1. Y2Si2S7 [C2/m]: DFT (r2SCAN) electron effective mass 0.44 m_e
2. In6AsP2Sb3 [C2/m]: HISS density of states within about 0.4 eV of the Fermi level 0.361 states/eV per atom, energy of mixing from In2AsSb and In2PSb in the R-3m structure 0.826 meV/atom
3. tetragonal ordered Ti0.5Zr0.5TaSi [No. 107]: PET-OMAD-S (machine-learned potential) (remark: without LO-TO splitting) highest zone-center phonon 382 cm-1
4. orthorhombic RuLaC2 [No. 63]: DFT (PBEsol) elastic Debye temperature 454.5 K
5. ZnTe [F-43m], -2.4% uniaxial strain along [110]: PBEsol on HSE06 bands+SOC electron mobility at 300 K (mean over directions) 1267 cm²/(V s), electron mobility at 300 K (along the stress) 1226 cm²/(V s), electron mobility at 300 K (across the stress, on average) 1288 cm²/(V s), hole mobility at 300 K (mean over directions) 235.4 cm²/(V s), hole mobility at 300 K (along the stress) 400.1 cm²/(V s), hole mobility at 300 K (across the stress, on average) 153.0 cm²/(V s) [measured: unstrained ZnTe (F-43m): hole mobility 100 cm²/(V s) (298 K); unstrained ZnTe (zincblende, F-43m): electron mobility 340 cm²/(V s) (300 K, intrinsic)]
6. orthorhombic BiGa2PO8 [No. 65]: DFT (r2SCAN) (remark: without LO-TO splitting) highest zone-center phonon 812 cm-1
7. Al4N3P [Pmm2]: HSEsol calculated band gap 0.00 eV
8. tetragonal CdK2GeSe4 [No. 121]: DFT (r2SCAN) electron effective mass 0.49 m_e
9. AuNO2F6 [P2/m]: SevenNet-0+D3(BJ) (machine-learned potential) lowest optical phonon at the zone centre (negative if imaginary) -26.66 cm⁻¹
10. rhombohedral RhAg2CsCl6 [No. 148]: MACE-MPA-0 (machine-learned potential) formation energy -0.97 eV/atom
11. tetragonal Ru2LaSi2B [No. 123]: PET-OMat-S (machine-learned potential) (remark: without LO-TO splitting) highest zone-center phonon 568 cm-1
12. layered hexagonal MoMgN2, uniaxially strained by +1% along [0001]: PET-OMAD-S (machine-learned potential) energy relative to the unstrained cell 1.404 meV/atom, uniaxial stress, positive in tension 4.705 GPa
13. CsCl-type PdMn, (001) plane strained biaxially by +2.4%, remaining dimensions unchanged: hybrid DFT (HSE06) (remark: not the ground state) calculated band gap 0.00 eV [measured: unstrained PdMn (P4/mmm): band gap 0 eV (metallic, no gap)]
14. monoclinic La4PAsBiSb [No. 10]: r²SCAN+SOC density of states within about 0.2 eV of the Fermi level 0.118 states/eV per atom
15. monoclinic SiO2 [No. 14], (100)-plane biaxial strain: -1.5%: DFT (PBEsol) calculated band gap 5.57 eV [measured: unstrained SiO2 (amorphous, fused silica): band gap 9.0 eV (298 K)]
16. tetragonal Zn2Ca3Na [No. 99]: DFT (PBEsol) density of states within about 0.2 eV of the Fermi level 0.727 states/eV per atom
17. ScCdInO4 [R3m]: hybrid DFT (HSE06) calculated band gap 2.74 eV
18. tetragonal ordered NaIn0.5Al0.5Se2 [No. 82]: DFT (r2SCAN) calculated band gap 2.54 eV
19. orthorhombic AuIn4Sb5 [No. 44]: optB88-vdW density of states within about 0.2 eV of the Fermi level 0.475 states/eV per atom
20. rhombohedral AuBa2O2F [No. 166]: DFT (PBEsol) long-wavelength refractive index (mean over directions) 1.939, birefringence (extraordinary less ordinary index) -0.052
21. trigonal AlB5N6 [No. 156], (0001)-plane biaxial strain: +2.25%: DFT (r2SCAN) (remark: without LO-TO splitting) highest zone-center phonon 1256 cm-1
22. Rb2K3NaO2Te [Pmm2]: r²SCAN+D4 (remark: doubtful) hole mass (harmonic mean over directions) 2.311 m_e
23. tetragonal Zn2TiSi [No. 123], (001)-plane biaxial strain: +2%: HSEsol density of states within about 0.2 eV of the Fermi level 0.204 states/eV per atom, mean Fermi velocity 8.675 10⁵ m/s, energy relative to the unstrained cell 10.42 meV/atom, mean in-plane stress, positive in tension 5.698 GPa
24. rhombohedral In2YCsBr6 [No. 146]: HISS electron effective mass 1.06 m_e